{"formula": "non-crystalline HfO₂ carrying 6.7 OH per nm² of surface", "case": "surface Hf atom (bonded to 6 O, and to Cl of the adsorbate; 1.4 Å below the adsorbate-free surface's top heavy atom) beside intact adsorbed SiMeCl3, coverage 0.84 × 10¹⁴ cm⁻²", "xc": "HSE06 ΔSCF on r2SCAN+rVV10 geometries", "remark": "its lab check passed, but had no case like this; one small patch, and a learned potential made the glass; at best metastable, as a reacted form is lower; a bond of the surface opens; less sure for a transition metal in a compound", "core-level Hf 4f7/2 binding-energy shift (relative to the substrate's own line) [eV]": 0.77}